DFT results

Compound & Symmetry & System & Functional & Remark & Result & measured \\
\hline
RbMoO$_2$ & R$\bar{3}$m & - & r²SCAN+U & - & cell volume per atom 14.8 Å³ per atom & - \\
rock-salt PbSe & Fm$\bar{3}$m & - & r²SCAN+rVV10 & - & shear elastic modulus 31 GPa; modulus of elasticity 77 GPa & shear modulus 25.4 GPa, Young's modulus 65.2 GPa (rock salt, ultrasonic sound velocity) \\
Cs$_4$BiCu$_6$SbF$_{22}$ & Cm & - & r²SCAN+U & - & volumetric mass density 4.79 g/cm3; ΔE vs. competing phases 28 meV per atom & - \\
FePd$_2$Ge$_3$ & Pnma & - & PBEsol & - & cell volume per atom 14.7 Å³ per atom & - \\
PtVSbS$_6$ & P312 & - & r²SCAN+rVV10 & the magnetic order is undecided & maximum local moment m$_{max}$ 1.61 Bohr magnetons; saturation magnetisation μ_0M_s 0.00 T & - \\
GeSe & Cmcm & - & r²SCAN+rVV10 & - & E$_{form}$ -0.21 eV per atom & GeSe (Pnma): formation enthalpy -50.3 kJ/mol (298.15 K) \\
IrAg & P2/m & - & r2SCAN & - & net magnetic moment μ 0.00 Bohr magnetons per atom & - \\
Ag2CuSbO4 & P2/c & - & r²SCAN+rVV10 & - & volumetric mass density 7.22 g/cm3; ΔE vs. competing phases 85 meV per atom; E$_{coh}$ per atom 3.95 eV per atom & - \\
Sc$_7$N & R$\bar{3}$m & - & r2SCAN & - & cell volume per atom 21.4 Å³ per atom & - \\
MnSn$_3$ & P$\bar{1}$ & - & r2SCAN & - & E$_{form}$ 0.10 eV per atom & - \\
WCu$_3$ & Pbcm & - & r2SCAN & - & cell volume per atom 12.8 Å³ per atom & - \\
Li$_2$PmTl & Fm$\bar{3}$m & - & r²SCAN+rVV10 & - & cell volume per atom 20.5 Å³ per atom & - \\
MnFeGe$_2$ & Pmn2$_1$ & - & r2SCAN & - & maximum local moment m$_{max}$ 3.04 Bohr magnetons; saturation magnetisation μ_0M_s 0.97 T; absolute spin polarisation at the Fermi level 40 %; magnetic energy difference ΔE = E$_{other}$ − E$_{FM}$ (lowest-energy other order) 34.2 meV per magnetic atom & - \\
Li$_5$AlS$_4$ & Pnma & - & r2SCAN & - & compression modulus 36 GPa & - \\
In$_3$Bi & R$\bar{3}$ & non-spin-polarized & r²SCAN+rVV10 & - & cell volume per atom 28.3 Å³ per atom & - \\
Cr$_6$Ru & R$\bar{3}$m & - & r2SCAN & - & cell volume per atom 13.1 Å³ per atom & - \\
W$_3$RhP$_2$ & I$\bar{4}$m2 & - & r²SCAN+rVV10 & - & net magnetic moment μ 0.00 Bohr magnetons per atom & - \\
rock-salt MgSe & - & - & a fit to the RPA's screening (on r²SCAN's bands) & - & inverse screening length 1.22 Å⁻¹ & - \\
MnGeO2(BO3) & P21/c & - & r²SCAN+U & - & E$_{form}$ -2.16 eV per atom & - \\
ZrMnGe & Pnma & - & r2SCAN & - & volumetric mass density 7.10 g/cm3; ΔE vs. competing phases 6 meV per atom; E$_{coh}$ per atom 4.97 eV per atom; electronic DOS g(E$_F$) 0.26 per eV per atom & - \\
Y$_2$TaS$_5$ & Pnma & - & r²SCAN+rVV10 & - & volumetric mass density 5.52 g/cm3; ΔE vs. competing phases 77 meV per atom; E$_{coh}$ per atom 5.94 eV per atom; electronic DOS g(E$_F$) 0.21 per eV per atom & - \\
Sr$_2$AlAsO$_6$ & Fm$\bar{3}$m & - & r2SCAN & - & calculated energy gap 2.14 eV & - \\
Li2Mg3VMo6N12 & P-31m & (11-23) surface & r2SCAN & - & surface energy σ 2.50 J m⁻² & - \\
MgBe$_8$C$_3$N$_2$ & P$\bar{3}$m1 & - & r²SCAN+rVV10 & - & E$_{form}$ -0.63 eV per atom & - \\